DFT results

Crystal; System; Method; Remark; Mean per-molecule reaction energy (ΔE) [eV]; ΔE_r of re-attaching the weakest-held molecule [eV]
amorphous HfO2 with 6.7 OH per nm²; full inhibitor layer of 2,2,6,6-tetramethyl-3,5-heptanedione (enol) (bound by Hthd + OH* → C11H19O2* + H2O), 1.19 nm² cell, 1.7 molecules per nm²; r2SCAN+rVV10; "this method missed its lab check on layers' densities and losses; one patch of a glass that a learned potential made"; -0.85; -0.82
a-Al₂O₃ with an OH site density of 7.2 sites/nm²; full inhibitor layer of benzotriazole (bound by benzotriazole + OH* → C6H4N3* + H2O), supercell area 1.11 nm², surface density 3.6 molecules per nm²; optB88-vdW//r2SCAN+rVV10; "r2SCAN+rVV10 missed its lab check on layers' densities and losses; one patch of a glass that a learned potential made; the slab has a lower form"; -0.60; -0.38
clean Ru(0001); full inhibitor layer of 1,2,4-triazole (bound by triazole → C2H3N3*), supercell area 1.57 nm², surface density 3.8 molecules per nm²; RPBE//r2SCAN+rVV10; r2SCAN+rVV10 missed its lab check on layers' densities and losses; -1.33; -0.91